| crystal | space group | case | method | remark | result |
|---|---|---|---|---|---|
| CoCuW | I4mm | - | DFT-PBEsol | - | volume 12.4 Å³ per atom |
| NbCu2CoAl2 | Pmma | - | DFT-HSE06 | - | energy of formation -0.13 eV per atom |
| BaO₆RhSc | P3̄1c | - | DFT-PBEsol | - | volume 15.3 Å³ per atom |
| InB3N4 | Amm2 | +1.5% biaxial strain in the (010) plane, other dimensions held | mTASK | - | hole mass (harmonic mean over directions) 0.672 m_e |
| SrRuTeO6 | P-31c | - | DFT-r2SCAN | - | hole mass (harmonic mean over directions) 2.142 m_e; largest spin moment on one atom 1.531 μB; energy relative to the P312 order -0.130 meV/atom |
| Mo₅Ta₂Ti | I4/mmm | -0.8% axial strain in the [110] direction | DFT (LDA) | - | density of states within about 0.2 eV of the Fermi level 0.765 states/eV per atom |
| Cu₄InMg | F4̄3m | - | DFT-PBEsol | - | volume 14.1 Å³ per atom |
| AuBa₅Zn₄ | P4/mmm | - | DFT-PBEsol | - | energy of formation -0.23 eV per atom |
| Hf₃STe₅ | P3m1 | - | v2-sregTM | - | density of states within about 0.2 eV of the Fermi level 0.226 states/eV per atom |
| AuCoCuNi₂ | P4mm | under biaxial strain of -0.8% in the (001) plane | DFT-HSE06 | doubtful: the cell isn't fully relaxed | computed band gap 0.00 eV |
| CS₂ (carbon disulfide) | Pa3̄ | - | DFT (LDA) | - | computed band gap 0.00 eV |
| HfPdGa | P-62m | - | DFT-r2SCAN | - | elastic constant C44 91.67 GPa; Poisson's ratio (Hill average) 0.307; longitudinal speed of sound in a polycrystal 4.667 km/s; transverse speed of sound in a polycrystal 2.462 km/s; elastic Debye temperature 318.3 K |
| MgCo6GaC2 | Fm-3m | - | DFT (LDA) | - | net moment 0.00 μB per atom |
| Bi₂O₆U | P3̄m1 | ε_biax = +3% in the (0001) plane, all other strains zero | DFT-PBEsol | - | lowest optical phonon at the zone centre (negative if imaginary) 53.44 cm⁻¹; mean electronic relative permittivity 7.872; long-wavelength refractive index (mean over directions) 2.806; birefringence (extraordinary less ordinary index) -0.086 |
| Hg₃MgTe₄ | R3m | - | r²SCAN+rVV10 | doubtful: it includes the strain energy of another functional's geometry | energy of formation -0.37 eV per atom |
| Re₂S₃Te₅W₂ | P3m1 | - | optB88-vdW | - | density of states within about 0.4 eV of the Fermi level 0.448 states/eV per atom; spin polarisation near the Fermi level 4.47 %; largest spin moment on one atom 0.227 μB |